Simulation summary

At the PBEsol level, monoclinic Ni5 Pt4 (#12) shows a longitudinal wave velocity of the polycrystalline aggregate of 4.849 km s⁻¹, a transverse wave speed c_T in a polycrystalline solid of 2.409 km s⁻¹ and a Debye temperature Θ_D from the average sound velocity of 345.6 K.
At the MACE-MPA-0 (machine-learned potential) level, cubic P1 Sr2 (#227) shows a longitudinal wave velocity of the polycrystalline aggregate of 3.652 km s⁻¹, a transverse wave speed c_T in a polycrystalline solid of 2.058 km s⁻¹ and a Debye temperature Θ_D from the average sound velocity of 197.2 K.
At the PBEsol level, trigonal Ba2 Ca1 Fe2 O9 Ru1 (#164) shows a longitudinal wave velocity of the polycrystalline aggregate of 6.536 km s⁻¹, a transverse wave speed c_T in a polycrystalline solid of 3.559 km s⁻¹ and a Debye temperature Θ_D from the average sound velocity of 520.5 K.
According to PET-OMAD-S (machine-learned potential), cubic In1 Pt1 Zn1 (#216) has a longitudinal wave velocity of the polycrystalline aggregate of 3.436 km s⁻¹, a transverse wave speed c_T in a polycrystalline solid of 1.294 km s⁻¹ and a Debye temperature Θ_D from the average sound velocity of 162.7 K.